Relaxed structures from a DFT study of an N vacancy near the interface of SiO2 on the polar faces of Al0.25Ga0.75N

They can include metastable forms and reference structures, such as a clean host or a free molecule. Learned potentials proposed many of the starting structures, and made any amorphous part.

A periodic cell (Al20Ga59H6N74O73Si33, charge +2, net moment 1 μB), relaxed in r2SCAN:
265
Lattice="11.4786 0 0 -0.4415 11.4701 0 0.8757 -0.6175 24.9292" pbc="T T T"
N 2.303 8.841 0.425
N 8.519 7.193 0.493
N 5.471 8.004 0.575
N 9.432 4.17 0.673
N 6.272 4.915 0.722
N 3.334 5.772 0.696
N 0.178 6.455 0.698
N 1.91 0.433 0.849
N 7.257 1.938 0.819
N 1.071 3.42 0.847
N 7.839 10.382 0.805
N 10.426 1.154 0.919
N 4.149 2.74 0.895
N 10.78 9.575 0.866
Ga 8.06 5.417 1.247
Ga 10.32 7.722 1.239
Ga 4.085 9.247 1.159
N 4.612 11.062 1.175
Ga 6.867 0.13 1.295
Ga 3.714 0.932 1.302
Ga 11.179 4.712 1.336
Al 5.065 6.221 1.327
Ga 1.931 7.041 1.262
Ga 7.247 8.559 1.277
Al 1.08 10.082 1.278
Ga 9.053 2.409 1.387
Ga 2.82 4.028 1.405
Al 0.636 1.681 1.459
Ga 5.93 3.195 1.478
Al 9.537 10.886 1.45
N 8.062 5.472 3.24
N 10.297 7.741 3.221
N 7.181 8.519 3.24
N 4.107 9.154 3.24
N 1.134 10.008 3.208
Ga 4.596 11.027 3.248
N 6.868 0.133 3.321
N 3.7 0.933 3.332
N 0.652 1.665 3.328
N 9.001 2.429 3.34
N 2.84 4.03 3.35
N 11.195 4.705 3.285
N 5.044 6.247 3.251
N 1.982 7.027 3.258
N 9.477 10.816 3.322
N 5.933 3.225 3.398
Ga 1.963 0.348 3.896
Ga 10.349 1.151 3.932
Ga 1.062 3.46 3.943
Ga 9.419 4.232 3.92
Al 6.346 4.999 3.904
Al 3.292 5.78 3.893
Ga 0.18 6.494 3.876
Ga 8.536 7.247 3.889
Al 5.456 8.002 3.869
Al 2.393 8.767 3.889
Ga 10.812 9.517 3.867
Ga 7.696 10.295 3.923
Ga 7.24 1.908 3.966
Ga 4.148 2.696 3.956
N 1.955 0.347 5.847
N 6.349 4.995 5.813
N 3.259 5.785 5.811
N 5.448 8.053 5.794
N 2.407 8.752 5.829
N 10.802 9.526 5.823
N 10.339 1.132 5.875
N 7.22 1.885 5.912
N 4.148 2.684 5.903
N 1.02 3.465 5.884
N 9.465 4.243 5.875
N 0.197 6.467 5.857
N 8.539 7.274 5.853
N 7.645 10.323 5.892
Al 1.924 6.977 6.439
Ga 3.627 0.956 6.537
Ga 0.623 1.656 6.502
Ga 9.031 2.446 6.479
Ga 5.926 3.224 6.521
Ga 2.789 4.001 6.479
Al 11.204 4.718 6.469
Ga 8.104 5.49 6.531
Ga 5.037 6.237 6.527
Ga 10.321 7.758 6.482
Ga 7.207 8.519 6.538
Al 4.101 9.079 6.535
Ga 1.065 10.046 6.5
Ga 9.485 10.795 6.476
Al 6.997 0.183 6.579
N 1.943 6.976 8.334
N 6.78 0.124 8.411
N 0.668 1.592 8.439
N 8.993 2.398 8.395
N 2.825 3.939 8.409
N 11.201 4.682 8.355
N 10.295 7.786 8.432
N 4.19 9.246 8.39
N 9.456 10.781 8.408
N 3.689 0.905 8.457
N 5.885 3.249 8.467
N 8.051 5.46 8.485
N 5.074 6.263 8.516
N 7.15 8.495 8.495
N 1.08 10.111 8.454
Ga 10.325 1.116 9.014
Al 4.136 2.711 8.978
Ga 9.435 4.184 9.049
Ga 0.133 6.475 8.981
Ga 2.37 8.765 8.968
Al 1.961 0.381 9.103
Ga 7.228 1.949 9.077
Ga 1.044 3.408 9.074
Ga 3.284 5.705 9.069
Ga 8.538 7.248 9.144
Ga 10.791 9.548 9.127
Ga 7.693 10.279 9.059
Ga 4.573 11.061 9.062
Al 6.339 4.973 9.17
Al 5.447 8.012 9.201
N 4.094 2.742 10.803
N 10.308 1.127 10.91
N 0.166 6.495 10.905
N 2.371 8.693 10.884
N 2.008 0.402 11.04
N 7.261 1.925 11.014
N 1 3.315 11.015
N 9.441 4.111 10.953
N 3.21 5.733 11.044
N 7.707 10.299 10.964
N 4.54 11.033 11.034
N 6.321 4.944 11.126
N 8.548 7.251 11.083
N 10.841 9.589 11.12
Al 1.884 6.961 11.249
N 5.351 8.085 11.176
Ga 6.802 0.119 11.566
Ga 3.822 1.023 11.573
Al 0.556 1.543 11.609
Al 9.033 2.379 11.598
Ga 5.822 3.095 11.616
Ga 11.203 4.677 11.562
Ga 1.192 10.063 11.645
Ga 9.447 10.842 11.603
Ga 2.754 3.903 11.688
Ga 8.169 5.412 11.699
Ga 7.228 8.543 11.733
Al 3.951 9.345 11.691
Ga 10.343 7.747 11.791
Ga 4.976 6.218 11.85
O 5.033 1.942 13.041
O 2.632 9.748 13.128
O 11.698 0.912 13.208
H 2.812 3.805 13.204
O 6.923 -0.069 13.334
O 9.314 2.12 13.284
O 11.372 5.115 13.306
H 10.546 7.853 13.306
O 8.677 5.21 13.41
O 7.5 8.906 13.504
O 4.947 6.013 13.67
O 9.062 11.022 13.78
Si 10.286 1.06 14.003
Si 7.469 10.399 14.096
Si 10.063 5.198 14.234
O 3.208 7.661 14.626
Si 5.154 2.242 14.661
Si 2.962 9.249 14.699
O 6.345 3.367 14.78
O 4.377 9.986 14.885
Si 4.089 6.332 15.004
O 3.678 2.69 15.139
O 10.057 6.519 15.208
O 10.124 3.967 15.275
O 2.958 5.199 15.306
O 10.61 1.422 15.538
O 5.545 0.981 15.572
O 6.864 10.46 15.614
O 1.116 3.212 15.749
O 1.857 9.545 15.838
Si 2.656 3.708 15.872
O 7.711 5.533 15.911
Si 5.3 10.882 15.867
Si 11.032 2.918 16.07
Si 7.076 4.023 16.088
Si 8.896 6.616 16.312
O 4.989 6.567 16.375
O 8.566 8.214 16.536
O 10.866 9.581 16.63
O 8.076 2.948 16.778
O 5.867 4.234 17.15
Si 0.915 9.367 17.163
Si 9.427 9.332 17.343
O 4.698 10.555 17.329
O 2.978 3.69 17.436
O 10.564 2.998 17.632
O 8.61 10.709 17.647
Si 5.531 5.723 17.693
O 9.412 6.131 17.773
O 1.052 7.913 17.91
Si 9.006 2.907 18.119
O 1.311 10.532 18.243
O 6.865 6.232 18.522
Si 3.08 4.548 18.782
O 4.34 5.573 18.767
Si 5.239 -0.458 18.877
Si 8.378 -0.02 18.932
O 8.811 1.522 18.936
O 1.766 5.486 18.937
O 9.81 8.855 18.853
O 6.805 -0.148 19.036
Si 8.374 5.726 18.951
O 8.518 4.112 19.104
O 4.411 0.906 19.163
Si 1.346 7.013 19.252
Si 1.539 -0.403 19.771
O 4.327 9.738 19.793
O 3.293 3.4 19.894
O 2.011 1.119 20.034
O 2.583 7.722 20.018
Si 3.485 1.821 20.156
O 11.539 6.87 20.249
Si 9.846 9.788 20.18
O 11.009 10.901 20.157
O 8.862 6.447 20.316
O 8.432 10.623 20.302
Si 3.151 9.067 20.695
O 1.946 10.145 20.795
Si 10.162 7.084 21.046
O 9.976 8.682 21.327
O 5.968 -0.072 21.642
O 4.207 1.817 21.61
O 3.605 8.706 22.223
Ga 6.676 10.245 22.26
Si 5.305 1.096 22.541
O 10.142 6.447 22.57
O 6.227 8.644 22.87
O 5.394 4.216 23.22
O 1.544 7.312 23.223
O 6.455 1.917 23.332
O 11.523 4.262 23.271
O 2.802 4.751 23.327
O 7.459 6.272 23.347
O 10.277 1.892 23.387
O 8.813 4.061 23.356
O 7.892 10.867 23.395
O 1.697 0.909 23.477
O 4.742 6.665 23.48
Si 2.677 8.385 23.533
O 8.776 8.338 23.587
O 10.46 10.354 23.613
O 4.34 0.322 23.677
Ga 7.05 3.708 23.692
Ga 1.214 5.572 23.663
Si 9.007 6.743 23.681
Si 6.222 7.298 23.705
O 1.944 9.841 23.702
Si 10.251 3.446 23.781
Si 4.255 5.131 23.815
Ga 11.419 0.608 23.863
Si 2.808 -0.101 24.01
Si 8.991 9.864 23.986
H 8.087 1.316 24.723
H 5.14 2.156 24.809
H 1.973 2.785 24.75
H 11.613 9.055 24.773

A periodic cell (Al20Ga59H6N74O73Si33, charge +2, net moment 1 μB), relaxed in r2SCAN:
265
Lattice="11.4786 0 0 -0.4415 11.4701 0 0.8757 -0.6175 24.9292" pbc="T T T"
N 2.29 8.825 0.439
N 8.492 7.161 0.488
N 4.624 11.049 0.593
N 9.403 4.147 0.69
N 6.241 4.888 0.75
N 3.292 5.713 0.725
N 0.154 6.436 0.7
N 5.423 7.918 0.677
N 1.034 3.387 0.847
N 10.752 9.549 0.847
N 1.869 0.405 0.862
N 10.374 1.121 0.927
N 7.228 1.906 0.869
N 4.135 2.706 0.946
N 7.796 10.304 0.851
Ga 4.084 9.268 1.142
Ga 3.728 0.86 1.211
Ga 8.032 5.397 1.247
Ga 10.288 7.698 1.222
Ga 6.817 0.079 1.277
Ga 11.153 4.693 1.329
Ga 1.911 7.018 1.254
Ga 7.224 8.495 1.292
Al 1.047 10.054 1.263
Al 0.589 1.652 1.447
Ga 9.023 2.386 1.397
Ga 2.779 3.976 1.42
Al 5.018 6.164 1.37
Al 9.494 10.846 1.431
Ga 5.913 3.171 1.495
N 8.039 5.447 3.246
N 10.276 7.718 3.213
N 4.105 9.208 3.212
N 1.106 9.981 3.196
N 6.789 0.088 3.3
N 3.715 0.866 3.268
N 0.63 1.642 3.32
N 11.176 4.685 3.283
N 5.01 6.219 3.282
N 1.974 7.011 3.256
N 7.162 8.481 3.258
N 9.45 10.791 3.314
N 8.98 2.401 3.351
N 5.914 3.204 3.416
N 2.811 3.995 3.363
Ga 4.568 11.016 3.614
Ga 1.939 0.321 3.853
Ga 10.329 1.121 3.922
Ga 4.127 2.666 3.926
Ga 1.032 3.435 3.942
Ga 9.399 4.212 3.916
Al 6.328 4.978 3.916
Al 3.265 5.749 3.9
Ga 0.163 6.477 3.866
Ga 8.523 7.217 3.893
Al 5.438 7.979 3.856
Al 2.371 8.753 3.867
Ga 10.786 9.492 3.855
Ga 7.676 10.258 3.898
Ga 7.219 1.885 3.952
N 1.944 0.329 5.813
N 6.338 4.974 5.819
N 3.243 5.764 5.812
N 0.186 6.451 5.847
N 5.429 8.034 5.78
N 2.4 8.735 5.806
N 10.794 9.507 5.811
N 10.326 1.11 5.865
N 7.209 1.86 5.897
N 4.132 2.659 5.876
N 1.003 3.444 5.88
N 9.453 4.226 5.87
N 8.529 7.254 5.853
N 7.636 10.305 5.87
Al 1.91 6.961 6.43
Ga 3.578 0.967 6.537
Ga 0.606 1.637 6.489
Ga 9.024 2.43 6.467
Ga 5.913 3.2 6.507
Ga 2.774 3.983 6.47
Al 11.191 4.704 6.462
Ga 8.094 5.471 6.529
Ga 5.023 6.214 6.523
Ga 10.312 7.741 6.476
Ga 7.194 8.501 6.524
Al 4.083 9.038 6.535
Ga 1.056 10.028 6.485
Ga 9.48 10.774 6.462
Al 7.02 0.169 6.579
N 11.198 4.673 8.344
N 1.941 6.969 8.322
N 6.775 0.11 8.399
N 3.686 0.892 8.439
N 0.667 1.576 8.424
N 8.989 2.384 8.38
N 2.824 3.924 8.398
N 10.293 7.778 8.421
N 4.182 9.237 8.379
N 1.08 10.1 8.439
N 9.452 10.768 8.392
N 5.879 3.234 8.451
N 8.048 5.448 8.478
N 5.069 6.253 8.509
N 7.144 8.484 8.478
Ga 10.322 1.102 9.003
Al 4.135 2.701 8.975
Ga 9.434 4.172 9.039
Ga 0.132 6.467 8.97
Ga 2.363 8.753 8.972
Ga 7.694 10.264 9.05
Al 1.958 0.367 9.096
Ga 7.226 1.94 9.068
Ga 1.04 3.396 9.061
Ga 3.276 5.695 9.063
Ga 8.536 7.238 9.13
Ga 10.789 9.539 9.12
Ga 4.571 11.049 9.055
Al 6.336 4.96 9.159
Al 5.445 8.003 9.193
N 4.1 2.732 10.796
N 10.314 1.12 10.896
N 9.446 4.104 10.941
N 0.168 6.494 10.886
N 2.373 8.684 10.889
N 7.715 10.294 10.947
N 2.017 0.398 11.026
N 7.266 1.921 10.999
N 1.004 3.31 10.997
N 3.211 5.725 11.036
N 4.546 11.029 11.02
N 6.328 4.935 11.109
N 8.551 7.248 11.063
N 10.847 9.589 11.108
N 5.355 8.084 11.161
Al 1.883 6.952 11.261
Ga 6.811 0.114 11.549
Ga 11.208 4.675 11.547
Ga 3.831 1.017 11.575
Al 0.564 1.541 11.591
Al 9.04 2.373 11.585
Ga 5.829 3.09 11.615
Ga 1.199 10.064 11.645
Ga 9.453 10.839 11.607
Ga 2.757 3.894 11.679
Ga 8.176 5.41 11.684
Ga 7.234 8.539 11.719
Al 3.956 9.344 11.691
Ga 4.985 6.214 11.829
Ga 10.345 7.744 11.776
O 5.057 1.948 13.038
O 2.668 9.792 13.119
O 11.72 0.92 13.192
H 2.812 3.775 13.194
O 6.948 -0.074 13.311
O 9.329 2.122 13.268
O 11.415 5.151 13.276
H 10.552 7.862 13.289
O 8.721 5.249 13.384
O 7.533 8.907 13.481
O 4.995 6.011 13.64
O 9.093 11.028 13.743
Si 10.311 1.073 13.99
Si 7.502 10.4 14.073
Si 10.106 5.234 14.21
O 3.27 7.694 14.542
Si 5.2 2.266 14.66
O 6.388 3.398 14.747
Si 3.008 9.277 14.691
O 4.41 10.024 14.905
Si 4.129 6.361 14.962
O 3.729 2.727 15.14
O 10.165 3.984 15.22
O 2.985 5.237 15.248
O 10.113 6.548 15.187
O 10.64 1.446 15.519
O 5.6 1.006 15.569
O 6.92 10.475 15.588
O 1.156 3.233 15.695
Si 2.687 3.752 15.837
O 1.906 9.529 15.838
O 7.757 5.594 15.872
Si 5.366 10.907 15.873
Si 11.072 2.949 16.035
Si 7.118 4.082 16.048
O 5.021 6.62 16.326
Si 8.95 6.668 16.291
O 8.646 8.268 16.516
O 10.935 9.648 16.648
O 8.123 3.017 16.735
O 5.899 4.294 17.099
Si 0.976 9.381 17.181
O 2.98 3.778 17.402
Si 9.486 9.389 17.354
O 4.852 10.563 17.354
O 10.611 3.067 17.591
Si 5.573 5.785 17.648
O 8.635 10.746 17.628
O 9.459 6.174 17.748
O 1.08 7.918 17.915
Si 9.049 2.97 18.08
O 1.443 10.521 18.257
O 6.908 6.29 18.471
O 4.38 5.649 18.719
Si 3.134 4.609 18.758
Si 5.37 -0.465 18.911
O 8.863 1.59 18.875
Si 8.41 5.78 18.922
O 9.889 8.905 18.854
Si 8.477 0.034 18.955
O 1.823 5.529 18.992
O 4.498 0.889 19.146
O 8.55 4.167 19.069
O 6.903 -0.096 19.151
Si 1.376 7.054 19.282
Si 1.687 -0.372 19.775
O 3.413 3.437 19.825
O 4.453 9.717 19.796
O 2.094 1.183 19.965
O 2.587 7.812 20.039
Si 3.578 1.855 20.087
Si 9.954 9.836 20.191
O 11.197 10.86 20.209
O 8.882 6.495 20.291
O 11.564 6.881 20.27
O 8.66 10.783 20.271
Si 3.265 9.109 20.716
O 2.159 10.284 20.835
Si 10.174 7.121 21.045
O 10.027 8.711 21.334
O 4.299 1.885 21.539
O 5.801 -0.246 22.057
O 3.647 8.671 22.251
Si 5.245 1.155 22.592
O 10.109 6.445 22.56
O 5.345 4.162 23.245
O 1.545 7.299 23.236
O 6.151 8.62 23.153
O 11.487 4.247 23.288
O 6.441 1.921 23.39
O 10.175 1.893 23.403
O 8.784 4.102 23.393
O 2.747 4.684 23.357
O 7.4 6.229 23.389
O 1.553 0.88 23.492
O 4.681 6.593 23.535
Si 2.684 8.371 23.53
Ga 6.031 10.36 23.469
O 8.208 -0.574 23.61
O 8.723 8.306 23.582
O 10.35 10.33 23.625
Ga 7.022 3.709 23.711
Ga 1.181 5.56 23.657
Si 8.961 6.717 23.665
O 1.972 9.844 23.687
O 4.151 0.599 23.759
Si 10.209 3.444 23.795
Si 4.2 5.062 23.843
Si 6.155 7.213 23.817
Ga 11.284 0.58 23.859
Si 2.707 -0.073 24.018
Si 8.879 9.833 23.997
H 1.94 2.764 24.749
H 8.07 1.278 24.771
H 11.571 9.026 24.754
H 5.121 2.16 24.862

A periodic cell (Al20Ga59H6N74O73Si33, charge +3), relaxed in r2SCAN:
265
Lattice="11.4786 0 0 -0.4415 11.4701 0 0.8757 -0.6175 24.9292" pbc="T T T"
N 2.28 8.819 0.42
N 8.488 7.156 0.476
N 4.622 11.041 0.618
N 9.401 4.147 0.681
N 6.239 4.887 0.741
N 3.287 5.716 0.718
N 0.148 6.434 0.686
N 5.425 7.908 0.656
N 1.855 0.401 0.847
N 7.231 1.918 0.85
N 1.031 3.385 0.837
N 10.751 9.543 0.838
N 7.81 10.29 0.839
N 10.371 1.117 0.915
N 4.131 2.721 0.929
Ga 3.71 0.879 1.137
Ga 4.073 9.24 1.094
Ga 6.847 0.085 1.211
Ga 8.03 5.395 1.234
Ga 1.902 7.014 1.237
Ga 10.283 7.694 1.208
Al 1.044 10.05 1.247
Ga 11.15 4.692 1.313
Ga 7.223 8.487 1.277
Al 0.584 1.652 1.434
Ga 9.026 2.388 1.383
Ga 2.771 3.982 1.411
Al 5.016 6.16 1.357
Al 9.5 10.842 1.423
Ga 5.911 3.173 1.484
N 8.037 5.448 3.239
N 1.968 7.011 3.248
N 10.272 7.718 3.204
N 7.159 8.48 3.249
N 4.101 9.193 3.186
N 1.107 9.981 3.187
N 6.801 0.09 3.272
N 3.708 0.873 3.252
N 0.627 1.642 3.312
N 8.978 2.401 3.342
N 11.173 4.684 3.272
N 5.009 6.217 3.274
N 9.453 10.789 3.308
N 5.911 3.2 3.408
N 2.807 3.996 3.357
Ga 4.573 11.015 3.361
Ga 1.939 0.321 3.83
Ga 0.156 6.476 3.849
Al 5.436 7.978 3.84
Al 2.371 8.753 3.85
Ga 10.788 9.488 3.843
Ga 10.325 1.121 3.905
Ga 7.216 1.881 3.933
Ga 4.124 2.666 3.905
Ga 1.028 3.436 3.93
Ga 9.396 4.214 3.9
Al 6.327 4.976 3.903
Al 3.261 5.752 3.885
Ga 8.52 7.218 3.884
Ga 7.675 10.257 3.878
N 1.929 0.328 5.803
N 6.342 4.963 5.811
N 3.24 5.781 5.805
N 0.172 6.449 5.836
N 8.525 7.258 5.849
N 5.434 8.027 5.774
N 2.394 8.733 5.8
N 10.807 9.501 5.804
N 10.308 1.109 5.856
N 7.208 1.866 5.885
N 4.127 2.683 5.865
N 0.999 3.447 5.875
N 9.452 4.236 5.859
N 7.646 10.299 5.86
Al 1.881 6.952 6.422
Ga 0.567 1.648 6.487
Ga 9.032 2.457 6.459
Ga 5.915 3.197 6.513
Ga 2.759 4.018 6.468
Al 11.186 4.708 6.458
Ga 8.094 5.477 6.527
Ga 5.035 6.182 6.522
Ga 10.306 7.741 6.475
Ga 7.196 8.502 6.53
Ga 1.059 10.026 6.496
Ga 9.507 10.76 6.457
Al 7.207 0.219 6.641
Ga 3.409 1.13 6.604
Al 4.039 8.838 6.604
N 11.196 4.676 8.34
N 1.941 6.976 8.311
N 6.775 0.113 8.401
N 3.677 0.904 8.445
N 0.664 1.578 8.42
N 8.982 2.383 8.373
N 2.821 3.93 8.394
N 10.291 7.782 8.42
N 4.175 9.235 8.386
N 1.077 10.105 8.445
N 9.448 10.77 8.387
N 5.877 3.238 8.452
N 8.045 5.449 8.474
N 5.064 6.256 8.507
N 7.141 8.484 8.48
Ga 10.316 1.103 9.01
Al 4.137 2.721 8.996
Ga 9.432 4.176 9.041
Ga 0.129 6.47 8.976
Ga 2.343 8.753 9
Al 1.944 0.367 9.122
Ga 7.223 1.955 9.088
Ga 1.035 3.401 9.066
Ga 3.269 5.703 9.073
Ga 8.537 7.238 9.136
Ga 10.784 9.541 9.134
Ga 7.7 10.252 9.07
Ga 4.569 11.052 9.054
Al 6.337 4.965 9.167
Al 5.451 8 9.214
N 4.098 2.74 10.808
N 10.311 1.122 10.898
N 9.443 4.105 10.938
N 0.166 6.497 10.887
N 2.367 8.683 10.906
N 2.016 0.403 11.038
N 7.263 1.925 11.009
N 0.999 3.312 10.999
N 3.205 5.729 11.04
N 7.716 10.295 10.958
N 4.542 11.034 11.01
N 6.327 4.938 11.111
N 8.549 7.251 11.065
N 10.846 9.595 11.117
N 5.353 8.087 11.168
Al 1.876 6.951 11.294
Ga 6.809 0.115 11.555
Ga 3.833 1.025 11.597
Al 0.558 1.545 11.602
Al 9.04 2.377 11.594
Ga 5.827 3.096 11.634
Ga 11.203 4.677 11.553
Ga 9.453 10.844 11.633
Ga 2.749 3.899 11.69
Ga 8.175 5.413 11.69
Ga 7.234 8.539 11.733
Al 3.954 9.35 11.702
Ga 1.197 10.071 11.674
Ga 4.982 6.214 11.84
Ga 10.342 7.746 11.785
O 5.05 1.939 13.039
O 2.664 9.814 13.121
O 11.712 0.906 13.193
H 2.801 3.779 13.203
O 6.936 -0.087 13.314
O 9.331 2.12 13.272
O 11.421 5.161 13.275
H 10.555 7.866 13.296
O 8.731 5.245 13.38
O 7.534 8.902 13.49
O 4.991 5.995 13.643
O 9.085 11.027 13.743
Si 10.308 1.071 14.002
Si 7.494 10.395 14.084
Si 10.113 5.236 14.216
O 3.266 7.693 14.502
Si 5.193 2.267 14.666
O 6.387 3.394 14.735
Si 3.007 9.275 14.691
O 4.413 10.015 14.901
Si 4.119 6.362 14.96
O 3.723 2.735 15.133
O 10.169 3.979 15.214
O 10.114 6.551 15.186
O 2.973 5.242 15.251
O 10.64 1.444 15.527
O 5.59 1.003 15.568
O 6.913 10.477 15.596
O 1.154 3.231 15.7
Si 2.682 3.755 15.843
O 1.909 9.518 15.837
O 7.754 5.599 15.857
Si 5.356 10.906 15.878
Si 11.07 2.95 16.043
Si 7.114 4.088 16.037
O 5.007 6.636 16.321
Si 8.946 6.672 16.288
O 8.645 8.272 16.51
O 10.938 9.643 16.641
O 8.116 3.025 16.729
O 5.886 4.307 17.077
Si 0.975 9.374 17.18
Si 9.489 9.389 17.349
O 2.982 3.773 17.405
O 4.83 10.567 17.354
O 10.6 3.072 17.594
Si 5.565 5.794 17.64
O 8.644 10.75 17.622
O 9.451 6.173 17.744
O 1.081 7.91 17.909
Si 9.037 2.974 18.078
O 1.443 10.513 18.257
O 6.901 6.296 18.46
O 4.377 5.653 18.714
Si 3.135 4.608 18.76
O 9.89 8.904 18.85
Si 5.367 -0.468 18.911
Si 8.477 0.033 18.947
O 8.847 1.592 18.87
Si 8.4 5.782 18.916
O 1.822 5.522 18.996
O 6.905 -0.115 19.14
O 8.535 4.17 19.067
O 4.507 0.89 19.166
Si 1.372 7.048 19.277
Si 1.684 -0.371 19.77
O 3.422 3.439 19.83
O 4.453 9.711 19.794
O 2.088 1.185 19.953
O 2.577 7.811 20.042
Si 3.571 1.856 20.09
Si 9.953 9.836 20.186
O 11.197 10.857 20.212
O 8.872 6.496 20.287
O 11.558 6.877 20.262
O 8.66 10.785 20.267
Si 3.259 9.109 20.707
O 2.162 10.292 20.834
Si 10.168 7.12 21.032
O 10.021 8.709 21.33
O 4.263 1.879 21.56
O 5.802 -0.235 22.031
O 3.643 8.678 22.247
Si 5.237 1.155 22.588
O 10.113 6.439 22.55
O 6.144 8.609 23.139
O 5.338 4.15 23.244
O 1.534 7.291 23.218
O 11.488 4.231 23.277
O 6.434 1.916 23.39
O 10.159 1.885 23.403
O 8.783 4.101 23.386
O 2.74 4.676 23.355
O 7.399 6.215 23.369
Ga 6.039 10.348 23.414
O 1.551 0.883 23.474
O 4.678 6.584 23.519
Si 2.669 8.366 23.51
O 8.202 -0.585 23.635
Ga 1.172 5.554 23.636
Si 8.96 6.704 23.648
O 8.71 8.295 23.57
O 10.35 10.326 23.605
Ga 7.021 3.711 23.696
O 1.948 9.834 23.678
O 4.159 0.565 23.768
Ga 11.282 0.577 23.839
Si 10.205 3.438 23.783
Si 4.193 5.056 23.832
Si 6.155 7.197 23.794
Si 2.692 -0.084 23.999
Si 8.888 9.816 23.984
H 1.938 2.765 24.739
H 11.573 9.021 24.745
H 8.077 1.312 24.752
H 5.128 2.198 24.846
